Calculated properties

r2SCAN meta-GGA predicts that Ga2O3 [C2/m] (β-gallia-type structure, axes b < c < a, β = 104°, in biaxial tension in (001), equal strains in the plane, free along its normal) (remark: not checked against measurements; in r2SCAN an instability sets in before the peak) has a biaxial σ_ideal (true stress, first peak) of 27.7 GPa, an in-plane equibiaxial strain ΔL/L0 at the stress peak of 10 % and a σ_ideal/M_biaxial of 0.075.